Computed values

Compound & System & Method & Remark & Gas-phase electronic part of the Gibbs energy barrier at 25 °C [kJ/mol] & Continuum solvation part of the Gibbs energy barrier at 25 °C [kJ/mol] & Zero-point part of the Gibbs energy barrier at 25 °C [kJ/mol] & Thermal enthalpy part of the Gibbs energy barrier at 25 °C [kJ/mol] & Entropic (-TΔS) part of the Gibbs energy barrier at 25 °C [kJ/mol] \\
\hline
aqueous oxidation of the Si-Si bond of Si(GeH3)(SiH3)(OH)-SiH3 (a cluster model of SiGe) by peracetic acid & microsolvated by 3 additional H2O, c(etchant) = 1 mol/L, oxidation in multiple steps & ωB97M-V/SMD//B3LYP-D4 & this method missed its lab check & 70.6 & -28.0 & -2.8 & 2.2 & 50.4 \\
rupture of the Si–N linkage of the Si(OH)$_{2}$-NH moiety in a ring-shaped silicon nitride model cluster, Si(OH)$_{2}$NH(SiH$_{2}$NH)$_{2}$, by H$_{3}$PO$_{4}$ in water & 3 additional explicit H₂O, etchant at 1 mol L⁻¹, associative reaction path & ωB97M-V/SMD//B3LYP-D4 & this method missed its lab check; ωB97M-V's Si-N barriers are far below those from measured etch rates & -71.4 & 23.8 & 16.5 & -4.8 & 66.3 \\
H$_{2}$SO$_{4}$-mediated Ge–O cleavage of Ge(OH)$_{3}$-OSiH$_{3}$ in water (cluster model for the oxide of SiGe) & 3 extra explicit H2O, [preassociated etchant] = 1 M, associative mechanism & ωB97M-V/SMD//B3LYP-D4 & this method missed its lab check & -58.6 & 33.8 & 8.4 & -0.5 & 57.8 \\
Si-O bond-breaking step in wet etching of SiO$_{2}$ (modeled by the Si(OSiH$_{3}$)(OH)$_{2}$-OSiH$_{3}$ cluster) by liquid water & in neat water with 3 additional explicit waters, associative route & ωB97M-V/SMD//B3LYP-D4 & this method missed its lab check & 16.3 & 2.2 & 16.0 & -7.2 & 63.0 \\
HF-induced Ge-H cleavage in GeH(GeH$_{3}$)$_{2}$-H (Ge cluster model, aqueous) & reactants plus 4 explicit H2O, etchant conc. 1 M, direct non-adduct route & ωB97M-V/SMD//B3LYP-D4 & this method missed its lab check; ωB97M-V's barriers for Ge and SiGe are far above those from measured etch rates & 113.5 & -23.4 & -3.0 & 0.2 & 55.5 \\
the aqueous cleavage of the Hf-O bond of Hf(OH)3-OHf(OH)3 (a cluster model of HfO2) by H3PO4 & 3 further explicit waters, etchant at 1 mol/L, a path on which the metal first binds the new group & ωB97M-V/SMD//B3LYP-D4 & this method missed its lab check; a lower path may exist; the metal has fewer neighbors than in many solids, so may react far more easily than its film; the metal may hold too few waters; ωB97M-V's barriers on metals are below measured ones; forms with a further bridge, which can be much lower, were left out & 87.9 & -19.5 & -11.8 & 0.7 & -3.0 \\
hydrolysis of Si(OH)$_{3}$–NHBH$_{2}$ (a cluster mimicking SiBN) at the Si–N bond promoted by H$_{3}$PO$_{4}$(aq) & reactants plus 3 explicit H2O, etchant conc. 1 M, direct non-adduct route & ωB97M-V/SMD//B3LYP-D4 & this method missed its lab check; ωB97M-V's Si-N barriers are far below those from measured etch rates & -29.8 & 56.5 & 12.0 & -0.1 & 54.4 \\
aqueous oxidation of the Ge-Ge bond of GeH3-GeH3 (a cluster model of germanium) by peracetic acid & oxidation by a one-step mechanism, 1 mol dm⁻³ etchant, 3 explicit water molecules added & ωB97M-V/SMD//B3LYP-D4 & this method missed its lab check; B3LYP-D4 and ωB97M-V disagree, so the saddle may be misplaced; probably too high, as this functional overestimates saddles with a long O-O bond; ωB97M-V's barriers for Ge and SiGe are far above those from measured etch rates & 110.9 & -0.4 & -0.3 & 2.6 & 43.5 \\
the aqueous cleavage of the Ga-N bond of Ga(OH)2(H2O)-NHGa(OH)2(H2O) (a cluster model of GaN) by HO2⁻ (keeping its O-O bond) & 3 further explicit waters, etchant at 1 mol/L, a path on which the metal first binds the new group & ωB97M-V/SMD//B3LYP-D4 & this method missed its lab check; the metal has fewer neighbors than in many solids, so may react far more easily than its film; the metal may hold too few waters; ωB97M-V's barriers on metals are below measured ones; forms with a further bridge, which can be much lower, were left out & 44.1 & 28.8 & -5.1 & -2.1 & 5.6 \\
the aqueous cleavage of the Si-N bond of Si(NHSiH3)3-NH2 (a cluster model of silicon nitride) by HCl & 3 further explicit waters, etchant at 1 mol/L, its parts already together, associative path & ωB97M-V/SMD//B3LYP-D4 & this method missed its lab check; ωB97M-V's Si-N barriers are far below those from measured etch rates & 17.3 & 36.7 & -2.5 & -0.7 & 4.7 \\
Si-O bond breaking by HF(aq) plus H$_{3}$O⁺(aq) in SiO$_{2}$ modeled as a Si(OSiH$_{3}$)(OH)F-OSiH$_{3}$ cluster & 3 extra explicit H2O, [preassociated etchant] = 1 M, associative mechanism & ωB97M-V/SMD//B3LYP-D4 & this method missed its lab check & 1.0 & -25.6 & 17.4 & -2.5 & 62.6 \\
aqueous cleavage of the Si-Si bond of SiH3-SiH3 (a cluster model of silicon) by acid hydrolysis with H3O⁺ & reactants plus 3 explicit H2O, etchant conc. 1 M, direct non-adduct route & ωB97M-V/SMD//B3LYP-D4 & this method missed its lab check; probably too high, as the hydronium must stay beside the bond & 157.1 & -34.5 & -1.2 & -4.2 & 55.4 \\